First-principles data

Within DFT (PBEsol), an In3NiPd(11-20) slab (space group P3m1) (6.7 Å thick film) is found to have a density of states within about 0.2 eV of the Fermi level of 0.479 states/eV per atom.
Hf3TiSe8 (space group C2/m) was studied in PBE+D3(BJ), where its lattice constant a equals 13.63 Å, its lattice constant b equals 3.668 Å, its lattice constant c equals 12.68 Å, its density equals 7.192 g/cm³, its mean distance to the nearest neighbour equals 2.621 Å and its β of the conventional cell equals 117.8 °.